Within DFT (r2SCAN), Ba1 Cs4 O12 U3 (Im-3) is found to have a ΔE<sub>f</sub> of -3.0 eV per atom. Br1 I1 Pt1 (Cm) was studied in r²SCAN+rVV10, where its ΔE<sub>f</sub> equals -0.2 eV per atom. hydridosilsesquioxane (R-3) was studied in r²SCAN+rVV10, where its ΔE<sub>f</sub> equals -1.9 eV per atom. Within r²SCAN+rVV10, Cs1 La1 S2 (P6<sub>3</sub>/mmc) is found to have a ΔE<sub>f</sub> of -2.2 eV per atom.